Simulation summary

Zr3Au2In in P4/mmm, W substituting for Zr (next to 4 Au, 4 In and 4 Zr), 1 in 12 / DFT-PBEsol / mean density of states in a window of roughly ±0.4 eV centred on EF 0.852 states/eV per atom
SrCu3O4 in Pm-3n, neutral O vacancy, 32-atom cell / DFT-r2SCAN / mean density of states in a window of roughly ±0.4 eV centred on EF 0.400 states/eV per atom
orthorhombic AsCaPd in Amm2 / DFT-PBEsol / theoretical energy gap 0.00 eV
orthorhombic Ge2La5Sn in Fmmm, neutral missing La atom (14-fold site), supercell of 32 atoms / DFT-r2SCAN / mean radial displacement of the defect's first coordination shell (positive outward) -0.031 Å / maximum displacement of a host atom from its unrelaxed position 0.240 Å
orthorhombic AgPt in Pmmn, (010) face, 7.1 Å thick / HSEsol+SOC / vacuum work function 5.21 eV
trigonal BiPd2Te3 in P-3m1, P-for-Te substitution, 1 out of 18 / AM05 / mean density of states in a window of roughly ±0.4 eV centred on EF 0.487 states/eV per atom
AgGa2Al5 in C2/m, neutral Ga vacancy, 32-atom cell / DFT-r2SCAN / mean radial displacement of the defect's first coordination shell (positive outward) -0.065 Å / maximum displacement of a host atom from its unrelaxed position 0.145 Å
tetragonal Al5CoNi2Ru2 in P4/mmm, (110) face, 6.2 Å thick / DFT-r2SCAN / vacuum work function 4.85 eV
AgSbHF5 in I4mm / DFT-HSE06 (remark: doubtful: it includes the strain energy of another functional's geometry) / formation energy referenced to the Fm-3m phases of AgSbF6 and AgSbH6 -33.38 meV/atom
Ga2NAs in Pmc21 / DFT (LDA) / mean density of states in a window of roughly ±0.4 eV centred on EF 0.054 states/eV per atom
tetragonal Cu4MnSc5 in P4/mmm / DFT (LDA) (remark: doubtful: the run may have ended in a false, metastable or unconverged electronic or spin state) / mean density of states in a window of roughly ±0.2 eV centred on EF 1.266 states/eV per atom / maximum local spin moment 0.000 Bohr magnetons
Ta2Nb2CN3 in P-3m1 / SOGGA / E_f -1.02 eV per atom
W2Ru4IrPt in Amm2 / SCAN+rVV10 / E_f -0.31 eV per atom
tetragonal In4Sn in P4/nbm, (001) face, 13.1 Å thick / DFT-r2SCAN / mean density of states in a window of roughly ±0.2 eV centred on EF 0.477 states/eV per atom
hexagonal CoPt5 in P-62m, (10-10) face, 8.2 Å thick / DFT-r2SCAN / vacuum work function 5.19 eV
triclinic Al4W in P1, Co-for-Al substitution (site 5 of 7), 1 out of 24 / r²SCAN+rVV10 / mean density of states in a window of roughly ±0.4 eV centred on EF 0.386 states/eV per atom